DFT results

Within HSE06 hybrid DFT, Rb3Cu2Br2Cl5 in I4/mmm is found to have a maximum magnitude of the atomic-sphere moment μ(Cu) of 0.67 Bohr magnetons. Within r2SCAN meta-GGA, V4W3Cr2 in C2/m (remark: metallic, and in good metals electrons carry most of the heat) is found to have a B/G of 3.35, a longitudinal elastic wave velocity (v_l) of 5.50 km/s, a transverse wave speed c_T of 2.54 km/s, a Debye velocity of 2.86 km/s, a Debye temperature θ_D of 357 K and a minimum lattice thermal conductivity of 1.0 W/(m·K). Hf3VFe8 in R3m was studied in r2SCAN meta-GGA, where its vanadium electric field gradient (V_zz) equals -0.09 ×10²¹ V/m², its η of the EFG at V equals 0.00, its V quadrupolar coupling constant C_Q (absolute value) equals 0.114 MHz and its V NQR frequency ν_NQR (highest line) equals 0.024 MHz. Within r2SCAN meta-GGA, Ca3Cu2Au9 in Immm is found to have a worst-axis resistivity scaling figure of merit ρ_0 × λ of 30.3 ×10⁻¹⁶ Ω m². CaBi2 in I41/amd was studied in r2SCAN+rVV10, where its perceptual lightness L* equals 83, its CIELAB a* equals 0.00, its b* equals 5 and its C* equals 5. Within r2SCAN meta-GGA, NbOsSb in F-43m is found to have a B/G of 2.46, a longitudinal elastic wave velocity (v_l) of 5.17 km/s, a transverse wave speed c_T of 2.65 km/s, a Debye velocity of 2.97 km/s, a Debye temperature θ_D of 327 K and a minimum lattice thermal conductivity of 0.80 W/(m·K). Within r2SCAN meta-GGA, Ca8CuIn2 in C2/m is found to have an elastic modulus c44 of 22.6 GPa, an elastic modulus c55 of 10.9 GPa, an elastic modulus c66 of 21.0 GPa, an elastic modulus c15 of -3.1 GPa, an elastic modulus c25 of 1.9 GPa and an elastic modulus c35 of -2.1 GPa. Within r2SCAN meta-GGA, Cs2SrP2O7 in C2/c is found to have a m_h at 2° to [100] of 7.5 m_0, a m_h* along b of 9.1 m_0 and a hole effective mass at 2° from the c* axis of 20 m_0. Rb4Fe2O5 in C2/c was studied in r2SCAN+U, where its K_0 equals 39 GPa. Within r2SCAN+rVV10, BaIn2Se4 in I422 is found to have a nearest-neighbour In–Se distance of 2.61 Å and a nearest-neighbour Ba–Se distance of 3.41 Å. BaPt2ZnAl in I-4m2 was studied in r2SCAN meta-GGA, where its width of the hyperbolic region equals 0.00 eV and its average interband ε₂ between 800 and 2500 nm equals 31. Within r2SCAN+U, Ag3CuF8 in C222 is found to have an energy above the convex hull of 83 meV/atom and a ρ of 4.72 g/cm^3.